Computed values

Calculations on cubic Ba2RuFeO6 (Fm-3m) (uniaxially strained by -0.75% along [111]) with r2SCAN yield a largest single-site spin moment (m_max) of 4.035 Bohr magnetons, a strain energy E_s of 0.686 meV per atom and an axial stress under uniaxial loading (tensile positive) of -1.969 GPa. Calculations on monoclinic MnTiVTe4 (Cm) with HSE06 (remark: not the ground state; doubtful) yield a largest single-site spin moment (m_max) of 4.152 Bohr magnetons. Calculations on Pr2ZrO2 (I4/mmm) with PBEsol+U+SOC yield a largest single-site spin moment (m_max) of 1.828 Bohr magnetons and a largest orbital moment magnitude on any atom of 1.065 Bohr magnetons. With M06-SX, we obtain for trigonal CeZrSbO6 (P312) a largest single-site spin moment (m_max) of 0.998 Bohr magnetons.